Calculated properties

compound & functional & remark & result \\
\hline
the reaction CH3C(O)CHCHC(CC)CC* + O* → CH2C(O)CHCHC(CC)CC* + OH* on Ru(10-11) & rev-vdW-DF2 & the barrier may be too low, as DFT didn't follow the whole path; the barrier may be far too high, as the path may not begin at the reactant's lowest pose & C-H bond length in the transition state (breaking bond) 1.49 Å; H-O bond length in the transition state (forming bond) 1.13 Å; magnitude of the TS imaginary frequency with the slab atoms held fixed 784 1/cm; Bader charge on the adsorbate in the transition state (net) -2.64 e; change in forward activation energy on including zero-point energy -0.13 eV \\
CH* → C* + H* on Mo(321) & rev-vdW-DF2 & - & C-H bond length in the transition state (breaking bond) 1.55 Å; magnitude of the TS imaginary frequency with the slab atoms held fixed 1167 1/cm; Bader charge on the adsorbate in the transition state (net) -1.24 e; change in forward activation energy on including zero-point energy -0.12 eV \\
H-elimination step cyclo[C(CHCH)CCHCHCH]* → cyclo[C(CHC)CCHCHCH]* + H* on an Rh(211) slab & rev-vdW-DF2 & - & C-H bond length in the transition state (breaking bond) 1.60 Å; magnitude of the TS imaginary frequency with the slab atoms held fixed 797 1/cm; Bader charge on the adsorbate in the transition state (net) -0.69 e; change in forward activation energy on including zero-point energy -0.13 eV \\
conversion of adsorbed CH$_{2}$CHC and adsorbed oxygen into adsorbed CHCHC and adsorbed OH on Ir(211) & rev-vdW-DF2 & - & C-H bond length in the transition state (breaking bond) 1.48 Å; H-O bond length in the transition state (forming bond) 1.37 Å; magnitude of the TS imaginary frequency with the slab atoms held fixed 1625 1/cm; Bader charge on the adsorbate in the transition state (net) -1.04 e; change in forward activation energy on including zero-point energy -0.17 eV \\